diamond cubic silicon in Fd3̄m, interstitial rhenium atom, charge 0, spin 1/2, about D2 symmetry, nucleus: Si with 4 Si at 2.32 to 2.39 Å and 1 Re at 2.45 Å, 2.45 Å from the atom with the most spin, mean of 4 alike by r2SCAN on HSE06 geometries (remark: sensitive to the k-mesh; the isotropic part lacks core polarization) => isotropic ²⁹Si hyperfine parameter A_iso -14.9 MHz, anisotropic ²⁹Si hyperfine constant b (A∥ = a + 2b) -9.88 MHz